DFT results

- FeSO₄·4H₂O [P2₁/c]: r2SCAN+U+rVV10 main component Vzz of the EFG tensor at Fe 20.3 ×10²¹ V/m², iron electric field gradient (EFG) asymmetry parameter 0.25, main component Vzz of the EFG tensor at S -0.95 ×10²¹ V/m², sulfur electric field gradient (EFG) asymmetry parameter 0.92, modulus of the sulfur nuclear quadrupole coupling e²Qq/h 1.59 MHz, highest S NQR frequency 0.901 MHz